DFT results

Compound & Case & Theory & Remark & Isotropic ⁶⁹Ga hyperfine coupling [MHz] & Principal ⁶⁹Ga hyperfine value (smallest in size) [MHz] & Principal ⁶⁹Ga hyperfine value (middle in size) [MHz] & Principal ⁶⁹Ga hyperfine value (largest in size) [MHz] \\
\hline
amorphous In-Ga-Zn oxide (In:Ga:Zn = 1:4:1) & Ga atom (neighbours O at 1.81, 1.83, 1.83 and 1.86 Å; nearest metal Zn at 3.07 Å; 4.37 Å from the defect) at an O vacancy (charge +1; the missing O was bonded to 2 Ga and 1 Zn; nearest metals Zn at 1.8 Å, Ga at 1.8 Å, Ga at 2.3 Å, Zn at 3.5 Å and In at 3.6 Å) & LAK on r2SCAN geometries & not checked against measurements; a learned potential made the glass; the isotropic part lacks core polarization; this form is never the stable one in HSE06 & 55.9 & 52.8 & 53.1 & 61.7 \\